WSeTe (No. 38)
functional: B3LYP
remark: doubtful: it includes the strain energy of another functional's geometry
total energy with respect to the Pnnm-ordered phase: 28.94 meV per atom